Crystal & System & Method & Remark & Result \\
\hline
reaction Ta(N(CH3)2)* → Ta(CH3NCH2)* + H* on N-terminated ε-TaN(10-11) & - & rev-vdW-DF2 & this method puts whole depositions too far uphill & ΔE$_r$ (each adsorbed species calculated separately) -1.08 eV \\
amorphous-phase InGaZnO$_4$ & Zn atom (bonded to 4 O; 2.71 Å from the defect) at an O vacancy holding two H (charge +2; as one H on metal and a hydroxyl; the missing O was bonded to 2 In, 1 Ga and 1 Zn; nearest metals In at 2.0 Å, Zn at 2.1 Å, Ga at 2.3 Å, In at 2.8 Å and Zn at 3.2 Å) & HSE06 on r2SCAN geometries & such values missed their lab check; a learned potential made the glass & ⁶⁷Zn quadrupole coupling constant (C_Q) -22.7 MHz \\
Br⁺ + Hf + 2e⁻ channel in the electron ionization of gas-phase HfBr & - & PBE0-D3(BJ)//ωB97X-D3(BJ) & not checked against measurements; includes a large, rough spin-orbit shift; an atom's spin-orbit lowering may be too small & 0 K thermochemical threshold energy 16.09 eV \\
the gas-phase dissociation GaHI2⁺ → GaI2⁺ + H & - & ωB97M-V//ωB97X-D3(BJ) & not checked against measurements & dissociation energy (T = 0 K) 1.19 eV \\
substitutional N at the O site in amorphous Ga$_2$O$_3$ & at an O site originally bonded to Ga at 1.86 Å, Ga at 1.89 Å, Ga at 1.96 Å, Fermi level at the conduction band minimum, against ½N2 and ½O2 & HSE06 & a learned potential made the glass; not checked against measurements, and a related check on crystals missed; one site in one model & formation energy in charge state +1 6.50 eV; formation energy in charge state -1 2.93 eV \\
amorphous In-Ga oxide (In:Ga = 1:1) & In atom (with a share of the trapped electrons; neighbours O at 2.12, 2.16, 2.20 and 2.24 Å; nearest metal In at 2.87 Å; 2.98 Å from the defect) at interstitial H (charge -1; as a hydroxyl; nearest metals In at 2.7 Å, In at 2.7 Å, Ga at 2.9 Å, In at 3.0 Å and In at 3.0 Å) & r2SCAN ΔSCF & not checked against measurements; a learned potential made the glass; metals trap two of the electrons, and in HSE06 such forms are almost never as stable as charge +1; without the cell's charged background, about 0.2 eV higher per unit of positive charge & In 3d core-level binding energy shift relative to the In average in the defect-free film -0.52 eV \\
amorphous hydrogenated silicon with 10 at.% hydrogen content (simulated as H$_{12}$Si$_{108}$) & reaction Si-H + HF → Si-F + H2 of one molecule with one Si-H bond, at one 1.5 Å bond picked as typical, with the attacked Si bonded to H at 1.50, Si at 2.35, Si at 2.36 and Si at 2.36 Å, and the leaving H to 1 Si & PBE0-D3(BJ) on r2SCAN+rVV10 geometries & the same calculation in r2SCAN+rVV10 missed its lab check on reaction energies; a learned potential made the glass; some cells of the glass have a lower form & final-state energy relative to the free reactant molecule and pristine glass (by-product in the gas phase, negative if exoergic) -0.77 eV \\
gas-phase reaction MoOF4 + SiH3NHSiH3 → MoO(N(SiH3)2)F3 + HF & second reactant: a molecular model of an imide bridge; surface modeled: silicon nitride & CCSD(T)//ωB97X-D3(BJ) (ωB97X-V for some structures) & not checked against measurements; its basis overbinds saddles with such heavy atoms, so the barrier is probably too low & ΔH‡(298 K) relative to separated reactants on the singlet surface 27.0 kJ/mol \\
reactant complex of the gas-phase reaction HfCpCl3 + C6H5OH → Hf(OC6H5)CpCl2 + HCl & singlet; second reactant: a molecular model of a phenolic hydroxyl; surface modeled: an oxidised carbon mask, or a resist & r2SCAN-D4//ωB97X-D3(BJ) & not checked against measurements & enthalpy at 298 K with respect to the infinitely separated reactants -30.9 kJ/mol \\
zinc blende GaN with Y on 50% of the cation sites & stress-free, one quasi-random Ga24Y24N48 cell & PBEsol & not checked against measurements & energy relative to the wurtzite phase 125.6 meV per formula unit \\
wurtzite GaN alloyed with Lu at 8.33% of the cation sites & (0001) film at +1% biaxial strain, one quasi-random Ga44Lu4N48 cell & r²SCAN & not checked against measurements & ε$_{11}$^S (static, ⊥ c) 10.19; clamped static relative permittivity along the c axis 11.44 \\
gaseous BBrI & name: bromoiodoboron & ωB97M-V without VV10//ωB97X-D3(BJ) & - & net dipole moment 0.48 D \\